Mo2 S4 Se2 W1 in P3m1 by r²SCAN and r²SCAN+rVV10 (remark: signs depend on the cell's orientation) => Pockels coefficient (r33) 1.19 pm/V, Pockels coefficient (r51) -0.29 pm/V, Pockels coefficient (r13) -0.10 pm/V, Pockels coefficient (r22) 0.10 pm/V